DFT results

compound  case  theory  remark  thermochemical threshold energy at 0 K [eV]
dissociative electron capture by gaseous AuCl(N2) to give Au(N2)⁻ and atomic chlorine  -  r2SCAN-D4//ωB97X-D3(BJ)  not checked against measurements  2.21
SF4Cl + F⁻ channel of DEA to gaseous SF5Cl  -  PBE0-D3(BJ)//ωB97X-D3(BJ)  not checked against measurements  0.51
the gas-phase ion-pair formation e⁻ + B2Cl4 → BCl2BCl⁺ + Cl⁻ + e⁻  parent molecule: diboron tetrachloride  r2SCAN-D4//ωB97X-D3(BJ)  not checked against measurements  8.75
the gas-phase ion-pair formation e⁻ + TiF(NMe2) → TiF⁺ + NMe2⁻ + e⁻  -  CCSD(T)//ωB97X-D3(BJ)  not checked against measurements  10.21
the gas-phase ion-pair formation e⁻ + MoCl(NMe2) → Mo(NMe2)⁺ + Cl⁻ + e⁻  -  ωB97M-V//ωB97X-D3(BJ)  not checked against measurements  7.14
gas-phase ion-pair dissociation e⁻ + SiFCl3 → SiCl3⁺ + F⁻ + e⁻  -  r2SCAN-D4//ωB97X-D3(BJ)  not checked against measurements  11.12
gas-phase dissociative electron attachment e⁻ + Zr(NMe2)2(OH) → Zr(NMe2)(OH)⁻ + NMe2  -  PBE0-D3(BJ)//ωB97X-D3(BJ)  not checked against measurements  3.47
the gas-phase dissociative electron attachment e⁻ + AsClBr → AsBr⁻ + Cl  -  CCSD(T)//ωB97X-D3(BJ)  not checked against measurements  1.65
gas-phase dissociative electron attachment e⁻ + ZnMe(NMe2) → Zn(NMe2)⁻ + CH3  -  r2SCAN-D4//ωB97X-D3(BJ)  not checked against measurements  1.66
the gas-phase ion-pair formation e⁻ + IrCp(CO)(PMe3) → IrCp(CO)⁻ + PMe3⁺ + e⁻  -  B2GP-PLYP-D3(BJ)//ωB97X-D3(BJ)  not checked against measurements  9.40
gas-phase dissociative electron attachment e⁻ + NHMe → CH3 + NH⁻  parent molecule: methylaminyl radical  PBE0-D3(BJ)//ωB97X-D3(BJ)  not checked against measurements  3.13
the gas-phase dissociative electron attachment e⁻ + RhCp(CO)(CNMe) → Rh(CO)(CNMe)⁻ + Cp  CNMe: methyl isocyanide  PBE0-D3(BJ)//ωB97X-D3(BJ)  not checked against measurements  2.09
the gas-phase dissociative electron attachment e⁻ + TaCl4(OPh) → TaCl4⁻ + OPh  -  r2SCAN-D4//ωB97X-D3(BJ)  not checked against measurements; a ground state's spin is unsure  1.58
H-atom loss on electron ionization of gaseous NiHCl (products: NiCl⁺ + H + 2 e⁻)  -  B2GP-PLYP-D3(BJ)//ωB97X-D3(BJ)  not checked against measurements  11.59
the gas-phase ion-pair formation e⁻ + Lu(OH)2 → Lu(OH)⁺ + OH⁻ + e⁻  -  r2SCAN-D4//ωB97X-D3(BJ)  not checked against measurements  9.57
NiCl(OH2) + Cl⁻ channel of DEA to gaseous NiCl2(OH2)  -  CCSD(T)//ωB97X-D3(BJ)  not checked against measurements  -0.27
H-atom loss on electron ionization of gaseous GeH4 (products: GeH3⁺ + H + 2 e⁻)  -  r2SCAN-D4//ωB97X-D3(BJ)  not checked against measurements  11.63
dissociative electron ionisation of isolated Sb(CF3) (products: Sb⁺, CF3, 2 e⁻)  -  ωB97M-V//ωB97X-D3(BJ)  not checked against measurements; an atom's spin-orbit lowering may be too small  10.71
gas-phase dissociative electron attachment e⁻ + SnCl4(NHMe2) → SnCl3(NHMe2)⁻ + Cl  -  r2SCAN-D4//ωB97X-D3(BJ)  not checked against measurements  0.04
the gas-phase dissociative ionization e⁻ + CF3CF=CHF → CF3CCHF + F⁺ + 2 e⁻  parent molecule: (Z)-1,2,3,3,3-pentafluoropropene  CCSD(T)//ωB97X-D3(BJ)  -  22.52
the gas-phase dissociative electron attachment e⁻ + Si2Cl6 → SiCl3⁻ + SiCl3  -  PBE0-D3(BJ)//ωB97X-D3(BJ)  not checked against measurements  0.39
ReO3 + Br⁺ + 2e⁻ channel in the electron ionization of gas-phase ReO3Br  -  r2SCAN-D4//ωB97X-D3(BJ)  not checked against measurements  15.62
the gas-phase dissociative electron attachment e⁻ + In(vinyl)3 → In(vinyl)2⁻ + C2H3  -  PBE0-D3(BJ)//ωB97X-D3(BJ)  not checked against measurements  1.49
O-atom loss on electron ionization of gaseous SeOF4 (products: SeF4⁺ + O + 2 e⁻)  -  B2GP-PLYP-D3(BJ)//ωB97X-D3(BJ)  not checked against measurements  14.23
gas-phase ion-pair dissociation e⁻ + SnFBr → SnBr⁺ + F⁻ + e⁻  -  PBE0-D3(BJ)//ωB97X-D3(BJ)  not checked against measurements  8.80
the gas-phase dissociative electron attachment e⁻ + NbCl5(PH3) → NbCl4(PH3) + Cl⁻  -  PBE0-D3(BJ)//ωB97X-D3(BJ)  not checked against measurements  -0.61
F-atom loss on electron ionization of gaseous AlFCl (products: AlCl⁺ + F + 2 e⁻)  -  PBE0-D3(BJ)//ωB97X-D3(BJ)  not checked against measurements  13.73
I-atom loss on electron ionization of gaseous WI3 (products: WI2⁺ + I + 2 e⁻)  -  PBE0-D3(BJ)//ωB97X-D3(BJ)  not checked against measurements  10.79
HSO2 + H⁻ channel of DEA to gaseous SO2H2  -  ωB97M-V//ωB97X-D3(BJ)  not checked against measurements  2.17
the gas-phase dissociative ionization e⁻ + MeSO3H → SO2(OH) + CH3⁺ + 2 e⁻  parent molecule: methanesulfonic acid  CCSD(T)//ωB97X-D3(BJ)  not checked against measurements  13.13
dissociative electron capture by gaseous MoHF to give MoF⁻ and atomic hydrogen  -  CCSD(T)//ωB97X-D3(BJ)  not checked against measurements; a ground state's spin is unsure  1.62
WCl5 + F⁺ + 2e⁻ channel in the electron ionization of gas-phase WFCl5  -  r2SCAN-D4//ωB97X-D3(BJ)  not checked against measurements  21.67